First-principles data

HISS run on cubic yttrium(III) oxide, substitutional Mn on the Y site, Y sublattice position coordinated by 6 O atoms, mean separation 2.28 Å, total spin magnetization 4 μB (charge state 0), 5 μB (charge state -1) (remark: the host also self-traps holes; such values missed their lab check) finished: emission width at 0 K (hole capture at charge -1) = 0.54 eV
B3LYP-D4/C-PCM run on first transition state in the aqueous cleavage of the Si-H bond of Si(OSiH3)3-H (a cluster model of silicon's native oxide) by water (helped by ethylenediamine), 3 further explicit waters, etchant at 1 mol/L, associative path; at this point: Si-O forms and H transfer finished: magnitude of the imaginary frequency = 83 cm-1, Si-O distance (forming bond) = 2.200 Å
PBEsol on rescaled r2SCAN geometries run on an extra O atom in amorphous Ti60Ni40, mean over cells, without zero-point energy (remark: not checked against measurements; a learned potential made the glass) finished: solution energy at the most stable site (per atom, from triplet O2 gas) = -5.74 eV
r2SCAN+rVV10 run on Al₂SbAs (space group P4̄m2), substitutional Ba on the Al site (Ba_{Al}), atomically ordered alloy finished: unpaired electrons (charge +1) = 0.0, unpaired electrons (charge 0) = 1, unpaired electrons (charge -1) = 0.0, local moment on the Ba atom (charge 0, in its PAW sphere) = 0.03 μB
optB86b-vdW run on monolayer GaSe-type AlSe on a polar monolayer of α-In2Se3-type Ga2Se3, 1×1 on 1×1 cells, the polar layer strained to fit, as the polar layer's dipole switches from away from GaSe-type AlSe to toward it (remark: not checked against measurements; sensitive to the choice of valence shells) finished: change in energy = 0.79 meV/Å²
HISS + one-dimensional multiphonon theory with HSE06 coupling run on GaP, substitutional Sb on the Ga site (Sb_{Ga}), total spin moment of 0 μB in the 0 charge state and 1 μB in the -1 charge state (remark: such values missed their lab check badly, and real capture can be far faster) finished: direct multiphonon capture cross-section at 300 K (electron capture at charge 0) = 2.1e-15 cm²
harmonic transition-state theory on RPBE//rev-vdW-DF2 run on reaction Ir(EtCp)(chd)* → Ir(chd)* + (EtCp)* on Ir(111) precovered with 5.0 O per nm², 1.61 nm² cell, chd: 1,3-cyclohexadiene (remark: any barrier to entering the layer is left out; DFT didn't follow the whole path; may be too fast, as any rise to the separated fragments isn't counted) finished: log10 of the reaction probability per collision from the gas (300 °C, if the layer doesn't block it) = -23.8
optB88-vdW//rev-vdW-DF2 run on the reaction Mo(CH2CHCH2)Cp(CO)2* → Mo(CH2CHCH2)Cp(CO)* + CO* on Mo(321) (remark: the same calculation in rev-vdW-DF2 missed its lab check) finished: energy of the transition state relative to the gas-phase reactant = -4.72 eV
r2SCAN on r2SCAN+rVV10 geometries run on bare Rh(111), adsorbed product of the step SiMe3* → SiMe2* + Me* (earlier: SiMe3(NMe2) dissociates at its bond to NMe2), coverage 1.01 per nm² (remark: the product may have lower forms) finished: work function with the adsorbate = 4.02 eV
PBE0-D3(BJ) on r2SCAN+rVV10 geometries run on amorphous SiCN:H with a hydrogen content of 21 at.% (simulation cell Si₄₆N₃₂C₂₆H₂₈), reaction Si-H + HCl → Si-Cl + H2 of one molecule with one Si-H bond, at one typical bond of length 1.5 Å, where the Si under attack is bound to H at 1.50 Å and three C at 1.78, 1.82 and 1.97 Å, and the departing H to 1 Si (remark: the glass is a bond-switching model; this glass's gap and easiest reactions may be those of defects) finished: calculated gap of the cell at Γ (before the molecule comes) = 3.17 eV, calculated gap of the cell at Γ (with the molecule beside it, before it reacts) = 3.19 eV, calculated gap of the cell at Γ (at the transition state) = 2.71 eV, calculated gap of the cell at Γ (in the product) = 3.21 eV
GGA-PBEsol run on polar orthorhombic (Pca21) ZrO2 with Ce on 6.25% of the cation sites, (001) film at +2% biaxial strain, one quasi-random Zr30Ce2O64 cell, uniform polarization reversal through the tetragonal structure (remark: the same calculation in r2SCAN+rVV10 missed its lab check; the tetragonal structure is no minimum here, so the path may pass by others; real films switch at far lower fields) finished: intrinsic coercive field from the path's steepest slope (forward) = 7.8 MV/cm, intrinsic coercive field from the path's steepest slope (backward) = 7.9 MV/cm
r2SCAN with half a core hole run on non-crystalline In–Ga–Zn oxide with [In]:[Ga]:[Zn] = 2:3:1, O atom (neighbours Ga at 1.84 Å (which has 4 O), In at 2.10 Å (5 O), In at 2.18 Å (6 O)), melt-quench model no. 8, without defects, 1 eV smearing, energy calibration from the experimental ZnO peak position (remark: such values missed their lab check; a learned potential made the glass) finished: onset of the O K-edge absorption (where the cross-section reaches 0.25 Mb) = 531.97 eV, centroid of the O K-edge absorption (over 528 to 548 eV) = 538.93 eV, peak energy of the O K-edge absorption (1st of 4 peaks) = 534.1 eV, peak energy of the O K-edge absorption (2nd of 4 peaks) = 537.9 eV, peak energy of the O K-edge absorption (3rd of 4 peaks) = 540.2 eV, peak energy of the O K-edge absorption (4th of 4 peaks) = 545.2 eV
r2SCAN+rVV10 run on lithium- and titanium-codoped wurtzite GaN, with 2.08% and 4.17% of cation sites occupied, respectively, 0 GPa, one Ga₄₅Ti₂LiN₄₈ quasirandom supercell, spatially uniform +P to −P switching through P6_3/mmc finished: volume per cation site (at the transition state) = 22.18 Å³, c/a ratio (at the transition state) = 1.415, calculated band gap (at the transition state) = 1.94 eV
HSE run on 1T-HfS₂, substitutional Bi on the Hf site (Bi_{Hf}), chemical potentials referenced to the elemental phases (remark: a hybrid suits this metal reservoir poorly; not checked against measurements) finished: formation energy with Fermi level in mid gap = 5.07 eV, most stable charge with Fermi level in mid gap = -1 e, formation energy with Fermi level at valence band top (charge 0) = 5.69 eV, formation energy with Fermi level at valence band top (charge -1) = 6.00 eV
r2SCAN with a full core hole run on a-InZnO (In:Zn = 2:1), O atom (neighbours In at 2.04 Å (which has 5 O), In at 2.10 Å (5 O), In at 2.10 Å (5 O); 3.03 Å from the defect) at an O vacancy (charge +2; the missing O was bonded to 4 In and 1 Zn; nearest metals Zn at 2.3 Å, In at 2.4 Å, In at 2.4 Å, In at 2.5 Å and In at 2.8 Å), broadened by 1 eV, energy scale aligned to the experimental peak of ZnO (remark: such values missed their lab check; a learned potential made the glass; includes a lasting rearrangement of the glass) finished: onset of the O K-edge absorption (where the cross-section reaches 0.25 Mb) = 531.04 eV, centroid of the O K-edge absorption (over 528 to 548 eV) = 538.50 eV, peak energy of the O K-edge absorption (1st of 4 peaks) = 532.5 eV, peak energy of the O K-edge absorption (2nd of 4 peaks) = 537.7 eV, peak energy of the O K-edge absorption (3rd of 4 peaks) = 541.0 eV, peak energy of the O K-edge absorption (4th of 4 peaks) = 545.3 eV
ωB97X-D3(BJ) run on the gas-phase oxidative addition RhCl(CO)2 + HF → RhHClF(CO)2 finished: Hirshfeld charge on the Rh in the first reactant = 0.27 e, F-H distance (reacting bond in the second reactant) = 0.93 Å, F-H Mayer bond order (reacting bond in the second reactant) = 0.97, Hirshfeld charge on the F in the second reactant = -0.22 e
RPBE + Boltzmann transport run on NaCl-type ZrP (remark: the same calculation in r2SCAN missed its lab check) finished: phonon-limited resistivity at 295 K = 29.4 μΩ cm, phonon-limited resistivity at 373 K = 37.5 μΩ cm
r²SCAN run on non-crystalline In–Ga–Zn oxide with [In]:[Ga]:[Zn] = 4:1:1, O atom (bonded to 3 In and 1 Zn at 2.09 to 2.48 Å), quenched sample no. 5, free of defects (remark: such values missed their lab check; a learned potential made the glass) finished: quadrupole coupling C_Q of ¹⁷O = -3.13 MHz, field-gradient asymmetry η = 0.51
a collision-limit estimate on PBE0-D3(BJ) run on gas-phase reaction In(SiH3)Cl2 → In(SiH3)Cl + Cl (remark: not checked against measurements) finished: log10 of an upper bound on the high-pressure rate constant in s⁻¹ (200 °C) = -24.3, log10 of an upper bound on the high-pressure rate constant in s⁻¹ (300 °C) = -17.1, log10 of an upper bound on the high-pressure rate constant in s⁻¹ (400 °C) = -12.0
r2SCAN+rVV10 run on otherwise H-covered 3C-SiC(001)-2×1, reaction NH3(g) → NH2* + H* (dissociative adsorption) at the two atoms of one dimer (bare Si and bare Si), 1.52 nm² cell finished: zero-point correction to the activation barrier (from the adsorbed state) = -0.20 eV, zero-point correction to the transition-state energy (relative to the separated reactants) = -0.04 eV, zero-point correction to the adsorption energy before reaction = 0.16 eV, zero-point correction to the reaction energy (from the separated reactants to the product) = 0.03 eV
r2SCAN+rVV10 run on aluminum and vanadium co-doped Hf₀.₅Zr₀.₅O₂, monoclinic P21/c polymorph, 9.38% and 9.38% of cation sites respectively, 0 GPa, Hf₁₃Zr₁₃Al₃V₃O₆₄ quasirandom supercell, single configuration (remark: not checked against measurements) finished: shortest edge of the pseudocubic cell = 5.061 Å, middle edge of the pseudocubic cell = 5.074 Å, longest edge of the pseudocubic cell = 5.340 Å
transition-state theory on HSE06-D3(BJ)//r2SCAN+rVV10 run on clean Ge(001)-2x1, reaction SbH3(g) → SbH2* + H* (dissociative adsorption; SbH2 goes to the Ge atom and H to the Sn atom) at neighbouring atoms of two dimers in one row (bare Ge and bare Sn), 2.56 nm² supercell (remark: r2SCAN+rVV10 missed its lab check on barriers; a barrierless path may exist) finished: log10 of the rate constant of crossing the barrier in s⁻¹ (from the adsorbed state, 300 °C) = 7.9, log10 of the rate constant of crossing the barrier in s⁻¹ (from the adsorbed state, 400 °C) = 8.5, log10 of the rate constant of crossing the barrier in s⁻¹ (from the adsorbed state, 500 °C) = 8.9
optB88-vdW on rev-vdW-DF2 geometries run on pristine (101̄0) face of AlN, ordered monolayer of the carboxylic acid C13H10O2 (R-COOH → RCOO* + H*, R = biphenyl-4-yl, H* on a surface anion), 3.24 molecules/nm², 1 per cell (remark: not checked against measurements) finished: reaction energy per molecule (from the uncoated surface and the gas, negative if favourable) = -5.63 eV
r2SCAN on HSE06 geometries run on BN (space group F-43m), vacancy of B next to interstitial H, charge +1, spin 3/2, about C3v symmetry, nucleus: B with 4 N at 1.53 to 1.57 Å, 1.53 Å from the atom with the most spin, mean of 6 alike (remark: a state with opposed spins is lower; not HSE06's ground state) finished: quadrupole coupling eQVzz/h of ¹¹B = 0.28 MHz, net spin on the atom (in its Voronoi cell) = -0.008 electrons